r2SCAN predicts that V₂Co₂Pd (#127) has a product of resistivity and electron mean free path along the least favourable axis of 25.9 ×10⁻¹⁶ Ω m². r2SCAN+rVV10 predicts that FrSnSb (#186) has an energy above the hull (EAH) of 0.0 meV atom⁻¹, a ρ of 6.13 g/cm³ and a formation energy E_f calculated with spin–orbit coupling (SOC) of -0.416 eV atom⁻¹. r2SCAN gives La3RhAuO (P21/m) a product of resistivity and electron mean free path along the least favourable axis of 57.4 ×10⁻¹⁶ Ω m². r2SCAN+rVV10 predicts that C₂₀H₂₈CuNa₂O₂₆ (#12) has a mean Bader atomic volume of sodium of 8.5 Å^3, a mean Bader atomic volume of copper of 9.1 Å^3, a mean Bader atomic volume of hydrogen of 2.2 Å^3, a mean Bader atomic volume of carbon of 7.5 Å^3 and a mean Bader atomic volume of oxygen of 17.5 Å^3. r2SCAN predicts that MoNi₂Rh (#62) has a plasma energy ħω_p of 3.21 eV, a vF,rms of 2.69 ×10⁵ m/s, a product of resistivity and mean free path of 14.2 ×10⁻¹⁶ Ω m², a plasma frequency along the direction where it is lowest of 2.57 eV, a maximum plasma energy ħω_p of 3.57 eV and a best-axis ρλ of 11.1 ×10⁻¹⁶ Ω m². r2SCAN shifted to the HSE06 gap gives α-AgF₂ (#61) a na(589 nm) of 2.69, a refractive index for 589 nm light polarised parallel to the b-axis of 2.91 and a refractive index n in the crystallographic c direction at λ = 589 nm of 1.81. r2SCAN predicts that Sr2Mn2O4Te (Pnma) has a magnitude of ms(Mn) with SOC of 3.11 μB. r2SCAN gives Sc₃C₂Br (#194) a hole eff. mass (ab plane) of 1.1 mₑ and a hole effective mass along the c axis of 1.8 mₑ. r2SCAN+rVV10 shifted to the HSE06 gap gives C20H12B2Br2 (P21/c) an optical absorption edge at 1 μm⁻¹ (direct transitions only) of 2.81 eV, a theoretical absorption threshold measured from the band-gap energy of 0.22 eV, an optical absorption edge at 10 μm⁻¹ (direct transitions only) of 2.81 eV, a direct-transition absorption coefficient α(589 nm) of 0.00 per μm and a η_max of an ideal 0.5 μm thick solar cell (direct transitions only) of 6.2 %. r2SCAN predicts that GdMnGe (#62) has a nearest-neighbour Mn–Ge distance of 2.61 angstrom and a nearest-neighbour Gd–Ge distance of 3.03 angstrom. r2SCAN+rVV10 shifted to the HSE06 gap gives TmPaSe₄ (#12) a refractive index at 589 nm nearly normal to the bc plane of 2.53, a refractive index for 589 nm light polarised parallel to the b-axis of 3.03 and an index of refraction at 589 nm for light polarized 6° from the c-axis of 3.08. HSE06 gives Ba2Zn2Sb3 (C2/m) a theoretical Eg of 0.3 eV.